Relaxed structures from a DFT study of a vacancy of O next to interstitial H in SrTiO3 (I4/mcm); on the O site with 2 Ti at 1.96 Å and 4 Sr at 2.67 to 2.85 Å

They can include metastable forms, forms that only their symmetry keeps from distorting, and reference structures, such as a clean host or a free molecule. Many lattices were held, and may come from another functional. Learned potentials proposed many of the starting structures, and made any amorphous part.

A supercell with the defect (1 H, 77 O, 26 Sr and 26 Ti atoms, charge +1), relaxed in r2SCAN:
130
Lattice="11.0356 -5.5178 0 8.2767 8.2767 3.913 -2.7588 2.759 11.7386" pbc="T T T"
Ti 0.044 0.045 0.03
O 5.486 -0.018 1.95
O 8.331 -2.751 1.953
Sr 11.016 -2.745 1.968
Sr 2.774 -0.015 1.97
Sr 8.281 0 1.977
O 10.989 -0.027 1.954
Sr 5.545 2.738 1.954
O 2.877 2.832 1.972
O 9.643 -4.175 3.928
Ti 8.278 -2.759 3.941
O 4.154 -1.379 3.938
O 6.931 -1.365 3.892
O 12.52 -1.317 3.885
Ti 5.53 0.008 3.941
Ti 11.042 0.013 3.941
O 9.636 1.346 3.936
O 15.106 1.266 3.93
O 1.372 1.41 3.859
O 4.168 1.425 3.927
O 6.903 1.373 3.87
O 12.372 1.42 3.857
Ti 2.697 2.703 3.926
Ti 8.274 2.754 3.939
Ti 13.788 2.756 3.94
H 4.173 4.103 3.945
O 6.854 4.111 3.884
O 9.662 4.118 3.929
O 12.446 4.159 3.888
Ti 11.039 5.523 3.94
Ti 5.575 5.581 3.927
O 6.861 6.907 3.859
O 9.626 6.862 3.929
O 9.715 -1.429 3.961
O 15.225 4.067 3.953
O 2.789 2.805 5.837
O 5.504 5.457 5.84
O 8.226 -2.799 5.872
Sr 11.018 -2.755 5.903
Sr 2.762 -0.015 5.898
O 5.562 0.004 5.863
Sr 8.281 0.005 5.891
O 11.097 0.01 5.867
Sr 13.78 0.014 5.911
Sr 5.532 2.744 5.907
O 8.243 2.749 5.863
O 13.75 2.731 5.866
Sr 11.035 2.765 5.89
Sr 16.546 2.777 5.897
Sr 8.292 5.51 5.894
O 11.075 5.518 5.863
Sr 13.796 5.521 5.893
O 8.235 8.251 5.863
O 6.874 -1.418 7.845
O 9.635 -1.365 7.766
O 1.415 1.352 7.8
O 4.166 1.395 7.794
O 9.687 1.396 7.797
O 15.206 1.396 7.797
O 1.361 4.106 7.839
O 6.879 4.108 7.843
O 12.407 4.122 7.843
O 4.121 4.154 7.823
O 9.64 4.159 7.786
O 15.165 4.151 7.765
O 6.924 6.856 7.815
O 9.686 6.922 7.797
Ti 8.238 8.237 7.847
Ti 8.279 -2.75 7.857
Ti 5.517 0.004 7.851
Ti 11.034 0.004 7.853
O 6.928 1.347 7.856
O 12.444 1.353 7.884
Ti 2.759 2.759 7.851
Ti 8.28 2.763 7.854
Ti 13.798 2.766 7.855
Ti 5.498 5.5 7.852
Ti 11.037 5.524 7.854
O 8.345 -2.732 9.79
Sr 2.756 0.001 9.801
O 5.477 -0.025 9.777
Sr 8.278 0.016 9.799
O 10.978 -0.042 9.783
O 2.788 2.742 9.771
Sr 0.011 2.766 9.801
Sr 5.518 2.758 9.805
O 8.327 2.759 9.779
Sr 11.037 2.772 9.797
O 13.866 2.787 9.784
Sr 2.763 5.521 9.802
O 5.495 5.515 9.772
Sr 8.275 5.51 9.808
O 11.003 5.501 9.777
Sr 13.795 5.525 9.804
Sr 5.511 8.278 9.811
O 8.31 8.267 9.762
O 12.393 1.399 11.641
O 6.938 -1.362 11.714
O 1.348 1.403 11.706
O 6.872 1.395 11.691
O 1.415 4.16 11.717
O 6.927 4.154 11.71
O 12.448 4.154 11.721
O 6.88 6.916 11.703
O 12.396 6.914 11.692
O 6.925 9.671 11.716
O 9.702 -1.411 11.826
Ti 5.517 0.002 11.763
Ti 11.061 0.03 11.761
O 4.106 1.326 11.754
O 9.634 1.339 11.767
Ti 2.759 2.759 11.765
Ti 8.273 2.762 11.766
Ti 13.798 2.765 11.766
O 4.172 4.097 11.753
O 9.686 4.104 11.776
O 15.2 4.096 11.834
Ti 5.523 5.52 11.764
Ti 11.037 5.523 11.767
O 4.114 6.86 11.76
O 9.637 6.865 11.751
Ti 8.277 8.279 11.76
O 13.688 2.666 13.712
Sr 11.017 2.784 13.69
O 5.561 5.516 13.687
Sr 8.274 5.525 13.713
O 11.09 5.529 13.691
Sr 13.796 5.545 13.702
Sr 5.542 8.278 13.706
O 8.259 8.272 13.682
